DFT results

Calculations on a C atom (bonded to H and 2 C, and to Rh of the surface; one of 3 alike) of intact adsorbed pyridine on clean (111) surface of rhodium (coverage 1.01 × 10¹⁴ cm⁻²) with RPBE ΔSCF on r2SCAN+rVV10 geometries (remark: not checked against measurements) yield a core-level C 1s binding-energy shift (relative to C bonded to H and 2 C in gaseous pyridine, 1.39 and 1.39 Å from its heavy neighbours, after adding the adsorbate-free surface's work function) of -1.47 eV.
Calculations on lutetium-doped wurtzite GaN (8.33% of cation sites) (uniform switching path through layered-hexagonal, (0001) film, ε$_{biax}$ = 0%, one quasirandom Ga$_{44}$Lu$_{4}$N$_{48}$ cell) with DFT-r2SCAN (remark: the same calculation in r2SCAN+rVV10 missed its lab check; real films switch at far lower fields) yield an intrinsic coercive field from max. dE/dP along the path, forward switching of 40.9 MV/cm and a backward intrinsic coercive field (maximum-slope estimate from the switching path) of 41.0 MV/cm.
With rev-vdW-DF2//r2SCAN+rVV10, we obtain for the reaction C4H9S* + H* → BuSH at a full inhibitor layer of butanethiol (bound by BuSH + OH* → C4H9S* + H2O; 5.2 per nm²) on non-crystalline InGaZnO$_{4}$ with 6.9 surface OH groups per square nanometer (A = 1.16 nm² per cell) (remark: r2SCAN+rVV10 missed its lab check on layers' densities and losses; one patch of a glass that a learned potential made; the slab has a lower form) an activation energy of 1.13 eV, a ΔE$_{rxn}$ to the adsorbed products of 0.99 eV, a reaction energy including product desorption of 1.81 eV and a by-product desorption energy of 0.82 eV.
With HSE06 (partly with r2SCAN force constants) + T-matrix and Boltzmann transport, we obtain for C on N's site in β-Si3N4 (P63/m) (2c (on the threefold axis) N site, neutral, 1 unpaired electron, 1e20 defects/cm³, averaged over directions) (remark: the same calculation in r2SCAN missed its lab check; leaves out scattering by the defect's spin or reorientation; this method makes the pure crystal's conductivity far too high) a lattice thermal conductivity κ$_{L}$ at 200 K of 302 W m⁻¹ K⁻¹, a lattice thermal conductivity κ$_{L}$ at 400 K of 123 W m⁻¹ K⁻¹ and a lattice thermal conductivity κ$_{L}$ at 600 K of 75.7 W m⁻¹ K⁻¹.
Calculations on the reaction O-H* + Ru(EtCp)2 → O-Ru(EtCp)* + EtCpH (Ru(EtCp)2 = bis(ethylcyclopentadienyl)ruthenium) at a full inhibitor layer of bis(dimethylamino)dimethylsilane (bound by SiMe2(NMe2)2 + H* → SiC4H12N* + C2H7N; 1.7 per nm²) on amorphous HfO2 with 6.7 OH per nm² (1.19 nm² cell, gas at 10 Pa) with transition-state theory on optB88-vdW//r2SCAN+rVV10 (remark: not checked against measurements; a surface atom is drawn up, over an unknown barrier; an unconfirmed saddle; one patch of a glass that a learned potential made; the separated products may be too high; with estimated vibrations) yield a log10 of net reaction events per site per second at 150 °C, disregarding competing reactions of -32.6, a log10 of net reaction events per site per second at 250 °C, disregarding competing reactions of -26.7 and a log10 of net reaction events per site per second at 350 °C, disregarding competing reactions of -22.7.
With r2SCAN+rVV10, we obtain for layered hexagonal Al$_{0.75}$Sc$_{0.25}$N doped with 8.33 cat% B, held flat (-3% biaxial strain relative to the wurtzite phase's (0001) plane, one Al$_{32}$Sc$_{12}$B$_{4}$N$_{48}$ SQS cell) (remark: not checked against measurements) a relative energy (wurtzite film = 0) of 345.4 meV per formula unit.
Calculations on the reaction Ru(chd)(CO)3 → Ru(chd)(CO)2* + CO* (Ru(chd)(CO)3 = tricarbonyl(1,3-cyclohexadiene)ruthenium) on bare Ru(0001) (1.01 nm² cell, gas at 10 Pa) with transition-state theory on rev-vdW-DF2//r2SCAN+rVV10 (remark: this method missed its lab check on sticking probabilities) yield a log10 of net reaction events per site per second at 150 °C, disregarding competing reactions of 4.2, a log10 of net reaction events per site per second at 250 °C, disregarding competing reactions of 4.1, a log10 of net reaction events per site per second at 350 °C, disregarding competing reactions of 4.1 and a log10 of net reaction events per site per second at 450 °C, disregarding competing reactions of 4.1.
With r2SCAN+rVV10, we obtain for a Pca21 HfO$_{2}$(001) capacitor with NiO$_{2}$-terminated LaNiO$_{3}$(001) electrodes under short-circuit boundary conditions (8 cation planes thick, cubic perovskite LaNiO3 strained to fit the film, abrupt single-domain model, polarization counted from cubic fluorite, planes counted from the interface that the polarization points away from) (remark: not checked against measurements; the electrode is strained by up to 6.6%; an electrode reconstructed) a N(E$_{F}$) in cation plane 7 of 0.0024 per eV per cation and a N(E$_{F}$) in cation plane 8 of 0.018 per eV per cation.
Calculations on the band of the umbrella of SiH3 bonded to Ge (mixed with the umbrella of SiH3 bonded to Si; one mode per cell) at the reacting site after the step Si2H6(g) → SiH3* + SiH3* (at the two atoms of one dimer (bare Si and bare Ge)) on otherwise H-terminated Si(001)-2×1 (in-plane cell area of 2.4 nm²) with r2SCAN+rVV10 (remark: the product may have lower forms) yield a share of the assigned vibration in the band of 75 %.
With HISS, we obtain for O-vacancy defect in a-In-Ga-Zn-O of metal composition In:Ga:Zn = 2:1:2 (atomic) (161-atom cell, configuration 3) (remark: a learned potential made the glass; not checked against measurements) a trap depth below E$_{C}$ of the (+2/0) level, with the energetically preferred site taken for each charge of -0.03 eV.
With r2SCAN + T-matrix and Boltzmann transport, we obtain for an oxygen interstitial defect in GaP (q = -2, without phonon-carrier scattering) (remark: this method missed its lab check on dopants that give free carriers; the defect's scattering is probably a little low) a n$_{defect}$ for a 10% reduction in κ$_{L}$ at room temperature of 3e+18 per cm³ and a n$_{defect}$ for a 50% reduction in κ$_{L}$ at room temperature of 4.6e+19 per cm³.
With LAK on r2SCAN geometries, we obtain for a Ga atom (bonded to 4 O; 2.96 Å from the defect) at an O vacancy holding two H (charge 0; as two H on metals; the missing O was bonded to 1 Ga and 3 Zn; nearest metals Zn at 1.6 Å, Ga at 1.9 Å, Zn at 1.9 Å, Zn at 3.0 Å and Zn at 3.2 Å) in amorphous Ga-Zn oxide (Ga:Zn = 1:2) (remark: such values missed their lab check; a learned potential made the glass) a C_Q(⁷¹Ga) of 18.4 MHz.
Calculations on a surface Ti atom (bonded to 5 N and H; 0.1 Å below the adsorbate-free surface's top heavy atom) beside intact adsorbed SiHMe3 on clean TiN(100) surface (coverage 0.86 × 10¹⁴ cm⁻²) with r2SCAN ΔSCF on r2SCAN+rVV10 geometries (remark: its lab check passed, but had no case like this) yield an E$_{B}$(Ti 2p3/2) − E$_{B}$(substrate Ti 2p3/2) of 0.05 eV, an initial-state Ti 2p3/2 chemical shift referenced to the substrate signal of 0.11 eV and a ΔBE_final(Ti 2p3/2) vs. substrate peak of -0.06 eV.
With r2SCAN+rVV10, we obtain for (cyclopentadienyl)tris(dimethylamido)hafnium adsorbed on a full inhibitor layer of diethyl sulfide (bound by Et2S → C4H9S* + ½ H2; 2.7 per nm²) on bare copper(111) (A = 1.48 nm² per cell) (remark: not checked against measurements) a molecular E$_{ads}$, negative for exothermic adsorption of -0.74 eV.
Calculations on a nitrogen interstitial in AlN (charge +1, Cs symmetry, local vibrational mode: the only one, mainly a stretch of N-N) with DFT-r2SCAN yield a fractional contribution of the defect's nitrogen atom to the kinetic energy of the mode of 0.51, a mode kinetic energy fraction on N at 1.27 Å from the defect's N of 0.49 and a vibration angle of the defect's N atom with respect to the c-axis of 52 deg.
With ωB97X-D3(BJ), we obtain for the prereaction complex for gas-phase formation of Mo(HCOO)Cl$_{4}$ and HCl from MoCl$_{5}$ and HCOOH by protonolysis (multiplicity = 2) a separation of the hydrogen and chlorine atoms between which the reaction forms a bond of 2.01 Å and a Mayer bond order for the hydrogen–chlorine bond established in the course of the reaction of 0.18.
With RPBE//r2SCAN+rVV10, we obtain for the reaction O-Hf(NEtMe)3* + H2O → O-Hf(NEtMe)2(OH)* + HNEtMe (co-reactant's ligand exchange; following O-H* + Hf(NEtMe)4 → O-Hf(NEtMe)3* + HNEtMe; the grafted Hf is bonded to one O and one OH of the surface) on hydroxyl-covered (0001) face of hexagonal La$_{2}$O$_{3}$ with an areal density of 10.0 OH nm⁻² (A = 1.20 nm² per surface cell) (remark: r2SCAN+rVV10 missed its lab check on barriers; the barrier may be largely the molecule's release from another site) an activation barrier relative to the adsorbed state of 0.44 eV, a ΔE$_{TS}$ with reactants at infinite separation as reference of 0.19 eV, a barrier for the back reaction of the adsorbed products of 0.64 eV and an overall kinetic barrier for reaction and desorption (largest cumulative climb between any state and a later one) of 0.44 eV.
With r2SCAN+rVV10, we obtain for a Si atom (in ClH2Si; bonded to 2 H and Cl, and to 3 Mo of the surface) of the adsorbed product of the step SiH2Cl2 → SiH2Cl* + Cl* on bare Mo(110) (coverage 0.89 per nm²) (remark: the product may have lower forms) a bonded Si–H distance of 1.72 Å, a bonded Si–Cl distance of 2.06 Å, a shortest Si–Mo bond length to the surface of 2.50 Å, a longest Si–Mo bond length to the surface of 2.56 Å and a height above the topmost non-hydrogen atom of the adsorbate-free surface of 1.9 Å.
With scalar-relativistic ωB97M-V, we obtain for a neutral O atom interacting with a neutral Na atom in vacuum (state: lowest found, energy reference: free atoms) (remark: not checked against measurements) an interaction potential at an internuclear distance of 0.3 Å of 945.9 eV, an interaction potential at an internuclear distance of 0.35 Å of 656.5 eV, an interaction potential at an internuclear distance of 0.4 Å of 462.8 eV, an interaction potential at an internuclear distance of 0.45 Å of 330.9 eV, an interaction potential at an internuclear distance of 0.5 Å of 239.7 eV and an interaction potential at an internuclear distance of 0.6 Å of 131.2 eV.
With DD-r2SCAN, we obtain for a vacancy of Si in 4H-SiC (P63mc) (in its lowest form at each charge) (remark: the spin is unsure; not checked against measurements) an E(0/-1) - E$_{VBM}$ of 1.48 eV, a pressure coefficient of ε(0/-1) − E$_{V}$ of -7 meV/GPa and a pressure coefficient of E$_{C}$ − ε(0/-1) of 10 meV/GPa.
Calculations on the reaction [C2H2N3]* + HfCp(NMe2)3 → NMe2* + [C2H2N3]Hf(C5H5)(NMe2)2 (HfCp(NMe2)3 = (cyclopentadienyl)tris(dimethylamido)hafnium) at a full inhibitor layer of 1,2,4-triazole (bound by triazole + OH* → C2H2N3* + H2O; 3.4 per nm²), less one molecule per cell, on non-crystalline SiO$_{2}$ with 4.1 surface OH groups per square nanometer (1.45 nm² supercell, gas pressure 10 Pa) with transition-state theory on ωB97M-V//r2SCAN+rVV10 (remark: not checked against measurements; a higher saddle may lie on the way; an unconfirmed saddle; one patch of a glass that a learned potential made; the by-product is still bonded; the slab has a lower form; with estimated vibrations) yield a log10 of net reaction events per site per second at 150 °C, disregarding competing reactions of 0.2, a log10 of net reaction events per site per second at 250 °C, disregarding competing reactions of -0.6 and a log10 of net reaction events per site per second at 350 °C, disregarding competing reactions of -1.2.
Calculations on LiPd (P$\bar{6}$m2, #187) (r²SCAN geometry) with r2SCAN with spin–orbit coupling yield a product of bulk resistivity and electron mean free path for current along a, with constant mean free path of 8.99 ×10⁻¹⁶ Ω m², a product of bulk resistivity and electron mean free path for current along c, with constant mean free path of 35.0 ×10⁻¹⁶ Ω m² and a ρλ product (constant mean free path, from the direction-averaged conductivity) of 12.0 ×10⁻¹⁶ Ω m².
With ωB97M-V/SMD//B3LYP-D4, we obtain for the aqueous cleavage of the Si-Sn bond of SiH2(OH)-SnH3 (a cluster model of SiGeSn) by OH⁻ (3 further explicit waters, etchant at 1 mol/L, associative path) (remark: this method missed its lab check) a Gibbs energy change ΔG for forming the prereaction complex from the separated reactants at 25 °C of -15.8 kJ/mol, a free energy of TS1 (Si–O formation with H transfer) relative to the isolated reactants at 25 °C of 37.1 kJ/mol, a ΔG of the first intermediate (adduct) vs. separated reactants at 25 °C of 8.9 kJ/mol, a G(TS2) − G(separated reactants) for the Si–Sn bond-breaking step at 25 °C of 18.9 kJ/mol, a second-intermediate free energy referenced to the free reactants (bond broken, entering group bonded to the centre, 25 °C) of -65.5 kJ/mol and a G$_{rel}$ of the 3rd TS (H transfer, T = 25 °C, zero at separated reactants) of -26.4 kJ/mol.
Calculations on rutile-phase TiO$_{2}$ ((111) film at -2% biaxial strain, space group Cm, the ideal rutile cell's axes a ≤ b, single domain at 0 K and fixed strain) with DFT-PBEsol (remark: the same calculation in r2SCAN+rVV10 missed its lab check; functionals disagree on whether it's polar; seems to include a switch that may be irreversible; the cell is polar, so this may be a frozen ferroelectric's response; its symmetry isn't settled; r2SCAN+rVV10 missed a lab check of how strain shifts anatase's soft mode; undoped rutile TiO2 comes out much too soft) yield an out-of-plane induced polarization at 1 MV/cm (softer sense) of 38.99 μC/cm² and a dielectric energy storage density under 1 MV/cm perpendicular to the film for the softer field sign of 7.43 J/cm³.
With transition-state theory on rev-vdW-DF2//r2SCAN+rVV10, we obtain for the reaction Hf(NMe2)4 → C8H23HfN4* + H* (by C-H scission; Hf(NMe2)4 = tetrakis(dimethylamido)hafnium) at a full inhibitor layer of CF3COOH (bound by CF3COOH → C2OF3* + O* + ½ H2; 3.4 per nm²) on bare W(110) (1.48 nm² cell, gas at 10 Pa) (remark: not checked against measurements; a product has no bond to the surface, and might desorb; assumes that the H is carried off; from a constrained structure, not a true saddle; the adsorbed precursor is ionized, so this holds only at about one per cell; with estimated vibrations) a log10 of net reaction events per site per second at 150 °C, disregarding competing reactions of 4.1, a log10 of net reaction events per site per second at 250 °C, disregarding competing reactions of 4.1 and a log10 of net reaction events per site per second at 350 °C, disregarding competing reactions of 4.0.
Calculations on one HF molecule in methyl-terminated OSG (SiCOH) with Me/Si ≈ 0.33 (Si$_{30}$C$_{10}$O$_{55}$H$_{30}$ cell) (lowest-energy site in one cell, centered 2.45 Å from the nearest atom of the pristine glass, shortest contact H–O 1.64 Å) with r2SCAN on r2SCAN+rVV10 geometries (remark: not checked against measurements; the glass is a bond-switching model) yield an energy of solution from the gas phase (negative if energetically favourable) of -0.39 eV.
Calculations on a complex of a substitutional nitrogen impurity at the oxygen site and a gallium interstitial in β-Ga$_{2}$O$_{3}$ (C2/m, #12) (charge +2, on the Ga site with 4 O at 1.84 to 1.87 Å and the O site with 3 Ga at 1.84 to 1.94 Å, atom: Ga with 1 N at 1.81 Å, 3 O at 1.85 to 1.90 Å and 1 Ga at 2.53 Å, part of the defect) with HSE06 ΔSCF on r2SCAN geometries (remark: such values missed their lab check, which had only other elements) yield a Ga 2p core-level shift with respect to the site-averaged pristine bulk value of 0.93 eV.
With transition-state theory on RPBE//r2SCAN+rVV10, we obtain for the etch step (*Ge)3GeH + HF(g) → (*Ge)2GeHF + *GeH (HF breaking the Ge-Ge back bond) on Ge(111), with one H on each top Ge atom (1.25 nm² cell) (remark: r2SCAN+rVV10 missed its lab check on barriers) a log base 10 of the number of barrier crossings per second per open site from the gas at 25 °C and 1 Torr of -30.4, a log base 10 of the number of barrier crossings per second per open site from the gas at 250 °C and 1 Torr of -16.0 and a log base 10 of the number of barrier crossings per second per open site from the gas at 600 °C and 1 Torr of -8.2.
Calculations on the reaction O-H* + MoO2Br2 → O-MoO2Br* + HBr at a full inhibitor layer of (dimethylamino)trimethylsilane (bound by SiMe3(NMe2) + H* → SiC3H9* + C2H7N; 2.7 per nm²), less one molecule per cell, on non-crystalline Al$_{2}$O$_{3}$ with 7.2 surface OH groups per square nanometer (1.11 nm² supercell, gas pressure 10 Pa) with transition-state theory on rev-vdW-DF2//r2SCAN+rVV10 (remark: not checked against measurements; one patch of a glass that a learned potential made; the slab has a lower form; with estimated vibrations) yield a log10 of net reaction events per site per second at 250 °C, disregarding competing reactions of 4.1, a log10 of net reaction events per site per second at 400 °C, disregarding competing reactions of 3.8 and a log10 of net reaction events per site per second at 550 °C, disregarding competing reactions of 3.3.
Calculations on the gas-phase reaction HfCp2Me2 → HfCp2Me + Me with a collision-limit estimate on ωB97M(2)//PBE0-D3(BJ) (remark: not checked against measurements) yield an upper-bound log10 k(p→∞) at 200 °C, with k in s⁻¹ of -12.8, an upper-bound log10 k(p→∞) at 300 °C, with k in s⁻¹ of -7.3 and an upper-bound log10 k(p→∞) at 400 °C, with k in s⁻¹ of -3.4.
With DD-RSH-CAM, we obtain for a substitutional bismuth impurity at the sulfur site in molybdenite (MoS$_{2}$) (P6$_{3}$/mmc, #194) a closest bismuth–molybdenum distance, charge state 0 of 2.82 Å and a Δr(Bi) from the lattice site, q = 0 of 0.51 Å.
Calculations on the gas-phase dissociative ionization e⁻ + ZrF4(NHMe2) → ZrF3(NHMe2) + F⁺ + 2 e⁻ with ωB97M-V//ωB97X-D3(BJ) (remark: not checked against measurements) yield a thermochemical reaction threshold ΔE(0 K) of 24.21 eV.